rock-salt NaCl (space group Fm-3m) was studied in GGA-PBE, where its m_e* equals 0.40 mₑ.

zinc-blende AlAs (space group F-43m) was studied in WC, where its m_e* equals 0.30 mₑ. As measured, AlAs (F-43m) has an electron mass of 0.35 m_e (density-of-states, approximate).

cubic antiperovskite Ca3NSb (-3% (111) biaxial strain) was studied in r2SCAN meta-GGA, where its m_e* equals 0.19 mₑ.

wurtzite ZnO (+2% (0001) biaxial strain, out-of-plane dimension fixed) was studied in GGA-PBE, where its m_e* equals 0.12 mₑ. In the lab, unstrained ZnO (P63mc) shows an electron mass of 0.29 m_e.